## amorphous HfO<sub>2</sub> with 6.7×10¹⁴ OH/cm², tris(methylcyclopentadienyl)yttrium adsorbed on a full inhibitor layer of aniline (bound by aniline + OH* → C6H6N* + H2O; 4.2 per nm²), surface cell area 1.19 nm²
r²SCAN+rVV10 results
remark: one patch of a glass that a learned potential made
minimum Y(molecule)–H(inhibitor) distance: 3.10 angstrom
precursor Y height above the top non-hydrogen atom of the undisturbed layer: 1.7 angstrom
net molecular charge in the adsorbed state (Bader partitioning): 0.00 e